DFT results

Task: estimate the DFT-r2SCAN result for Ca2GaAlO5 in Ima2.
Answer: electron effective mass m<sub>e</sub>* along the a direction 0.46 mₑ, m<sub>e</sub>* along c 0.46 mₑ and electron effective mass along the b axis 0.50 mₑ